Simulation summary

When MgCo2O3 (Imm2, orthorhombic) is calculated with DFT-LDA (remark: not the ground state), the total magnetic moment per atom is 1.00 Bohr magnetons per atom.
When Ni4TiSiO8 (F-43m) is calculated with vdW-DF2, the total magnetic moment per atom is 0.57 Bohr magnetons per atom.
We ran DFT (r2SCAN) on rocksalt VO (Fm-3m, cubic) and found that its total magnetic moment per atom is 0.00 Bohr magnetons per atom.
When GdAuIn (P-62m) (+4.5% shear strain between [11-20] and [0001]) is calculated with DFT (r2SCAN), the total magnetic moment per atom is 2.41 Bohr magnetons per atom.
We ran DFT (PBE) on CrMnO4 (Cmmm, orthorhombic) (-0.75% [100] uniaxial strain) and found that its total magnetic moment per atom is 0.16 Bohr magnetons per atom. In experiments on unstrained Mn0.5Cr0.5O2 (alloy, orthorhombically distorted rutile, CaCl2 type, Pnnm), the saturation moment per atom is 0.107 μB.
We ran DFT-LDA on ZnMn2O4 (Imma, orthorhombic) ((001) biaxial strain, ε = +1%) and found that its total magnetic moment per atom is 0.29 Bohr magnetons per atom.
When Fe4C (Pm-3m, cubic) (at the lattice parameters of Fe4N) is calculated with DFT (PBE), the total magnetic moment per atom is 1.62 Bohr magnetons per atom.
We ran DFT (PBEsol) on V2TaMoS8 (P-6m2, hexagonal) ((0001) biaxial strain, ε = +2.25%) and found that its total magnetic moment per atom is 0.14 Bohr magnetons per atom.
When Cr3NaN (P-4m2, tetragonal) is calculated with DFT-LDA, the total magnetic moment per atom is 0.00 Bohr magnetons per atom.
When BaLaFe2O6 (R32, rhombohedral) is calculated with PBEsol+U, the total magnetic moment per atom is 0.90 Bohr magnetons per atom.
When WCo7 (P4/mmm) is calculated with WC, the total magnetic moment per atom is 0.99 Bohr magnetons per atom.
We ran DFT (PBEsol) on Mn2ZrTiO6 (R3, rhombohedral) ((0001) biaxial strain, ε = +3.6%) (remark: not the ground state) and found that its total magnetic moment per atom is 1.00 Bohr magnetons per atom.